DFT results

Calculations on Cd$_{3}$B$_{2}$Ge$_{3}$C$_{2}$ (space group P-6m2, no. 187) with DFT-PBE yield a volumetric mass density of 6.293 g/cc, a mean nearest-neighbour distance of 2.216 angstrom, a cell parameter a of 3.626 angstrom, a lattice parameter c of 13.92 angstrom and an average first-shell bond length around the Cd site of 3.111 angstrom.
Calculations on SnHfSi2O8 (space group Cmmm) with DFT-PBE yield a volumetric mass density of 6.456 g/cc, a mean nearest-neighbour distance of 1.857 angstrom, a cell parameter a of 6.385 angstrom, a lattice parameter b of 6.538 angstrom, a lattice parameter c of 5.932 angstrom and an average distance from the Hf site to its 6 nearest neighbors of 2.066 angstrom.